First-principles data

HSE06 run on rhombohedral Ba₂CuAu (R3m), on the lattice of Ba2CuZn finished: mean density of states in a window of roughly ±0.2 eV centred on EF = 0.591 states/eV per atom, average Fermi velocity = 4.005 10⁵ m/s
r2SCAN run on tetragonal Au₂CuSbS₄ (I4̄2m) finished: mean density of states in a window of roughly ±0.2 eV centred on EF = 0.258 states/eV per atom
r2SCAN+D3(BJ)-ATM run on tetragonal Pd₅SnSe₂ (I4/mmm), -1.5% biaxial strain in the (001) plane finished: mean density of states in a window of roughly ±0.2 eV centred on EF = 0.359 states/eV per atom, ΔE vs. the undeformed cell = 3.807 meV/atom, mean in-plane normal stress in the tension-positive convention = -2.451 GPa
mBEEF run on cubic NbWMo₂ (F4̄3m) finished: mean density of states in a window of roughly ±0.2 eV centred on EF = 0.482 states/eV per atom, average Fermi velocity = 7.488 10⁵ m/s
v2-sregTM run on NbNi3 (Pmmn) finished: mean density of states in a window of roughly ±0.2 eV centred on EF = 0.653 states/eV per atom
HSE06 run on Ti2AuC (P63/mmc) finished: mean density of states in a window of roughly ±0.2 eV centred on EF = 0.563 states/eV per atom
PBEsol run on orthorhombic nickel monosilicide (NiSi) (Pmmn), +3% shear strain between [010] and [100] finished: mean density of states in a window of roughly ±0.2 eV centred on EF = 0.281 states/eV per atom, average Fermi velocity = 5.716 10⁵ m/s, ΔE vs. the undeformed cell = 4.069 meV/atom, stress in shear = 3.861 GPa
AM05 run on hexagonal Mg₃Pd₂Ag₃ (P6̄2m) finished: mean density of states in a window of roughly ±0.2 eV centred on EF = 0.327 states/eV per atom
PBEsol run on Ti2CSb (P63/mmc) finished: mean density of states in a window of roughly ±0.2 eV centred on EF = 0.677 states/eV per atom
r2SCAN run on tetragonal SrNiGaGe₂ (I4mm), on the lattice of SrNiSnGe2 finished: mean density of states in a window of roughly ±0.2 eV centred on EF = 0.346 states/eV per atom, Drude plasma energy ħω_p averaged over directions = 4.110 eV, in-plane Drude plasma frequency = 3.926 eV, Drude ħω_p (c-axis component) = 4.456 eV, ρ0λ averaged over transport directions = 20.48 10⁻¹⁶ Ω m², ab-plane ρ × λ = 22.46 10⁻¹⁶ Ω m²
optB88-vdW run on tetragonal HfTi₂Li₃ (P4/mmm) finished: mean density of states in a window of roughly ±0.2 eV centred on EF = 1.145 states/eV per atom, degree of spin polarisation around EF = -16.62 %, highest spin magnetic moment among all atomic sites = 0.586 μ_B
HSEsol run on A15 Mo₃Ir, at 7.5 GPa finished: mean density of states in a window of roughly ±0.2 eV centred on EF = 0.788 states/eV per atom
LDA run on rhombohedral In₃Al₂N₂As₃ (R3m) finished: mean density of states in a window of roughly ±0.2 eV centred on EF = 0.148 states/eV per atom
PBEsol run on tetragonal CaAuGaAl₂ (I4mm) finished: mean density of states in a window of roughly ±0.2 eV centred on EF = 0.327 states/eV per atom, Drude plasma energy ħω_p averaged over directions = 5.468 eV, in-plane Drude plasma frequency = 5.379 eV, Drude ħω_p (c-axis component) = 5.643 eV, ρ0λ averaged over transport directions = 14.08 10⁻¹⁶ Ω m², ab-plane ρ × λ = 14.54 10⁻¹⁶ Ω m²
r2SCAN+rVV10 run on Nb2Pt (I4/mcm), on the lattice of Nb2Co finished: mean density of states in a window of roughly ±0.2 eV centred on EF = 0.872 states/eV per atom
PBEsol run on tetragonal TiZn₂Ga (P4/mmm) finished: mean density of states in a window of roughly ±0.2 eV centred on EF = 0.365 states/eV per atom, average Fermi velocity = 5.284 10⁵ m/s, polycrystalline shear modulus in the Voigt-Reuss-Hill approximation = 76.74 GPa, Hill Young's modulus EH = 189.5 GPa, elastic stiffness constant C11 = 205.8 GPa, elastic stiffness constant C12 = 84.55 GPa
HISS run on tetragonal Ca₂YMg₃ (P4/mmm) finished: mean density of states in a window of roughly ±0.2 eV centred on EF = 0.714 states/eV per atom
r2SCAN run on Ti3RuAg4 (P4/mmm) finished: mean density of states in a window of roughly ±0.2 eV centred on EF = 0.669 states/eV per atom, highest spin magnetic moment among all atomic sites = 0.890 μ_B
r2SCAN run on rhombohedral MgRh₅ (R32), at 6 GPa finished: mean density of states in a window of roughly ±0.2 eV centred on EF = 1.329 states/eV per atom
PBEsol+SOC run on rhombohedral AuAlF₆ (R3̄), on the lattice of CuAlF6 (remark: doubtful: a missing or small moment may come from starting with too little spin, or none) finished: mean density of states in a window of roughly ±0.2 eV centred on EF = 1.328 states/eV per atom
r2SCAN run on orthorhombic TiTa₃Si₂ (Fmm2), +1.5% biaxial strain in the (001) plane, other dimensions held finished: mean density of states in a window of roughly ±0.2 eV centred on EF = 0.579 states/eV per atom, ΔE vs. the undeformed cell = 10.71 meV/atom, mean in-plane normal stress in the tension-positive convention = 6.935 GPa
r2SCAN run on tetragonal BaAu₂BAs (I4mm), on the lattice of BaIr2BAs finished: mean density of states in a window of roughly ±0.2 eV centred on EF = 0.484 states/eV per atom, Drude plasma energy ħω_p averaged over directions = 4.081 eV, in-plane Drude plasma frequency = 4.488 eV, Drude ħω_p (c-axis component) = 3.108 eV, ρ0λ averaged over transport directions = 15.10 10⁻¹⁶ Ω m², ab-plane ρ × λ = 13.11 10⁻¹⁶ Ω m²
HSE06 run on orthorhombic Y₂Ru₂Zn (Immm) finished: mean density of states in a window of roughly ±0.2 eV centred on EF = 0.454 states/eV per atom
r2SCAN run on AuAg3 (P63/mmc) finished: mean density of states in a window of roughly ±0.2 eV centred on EF = 0.274 states/eV per atom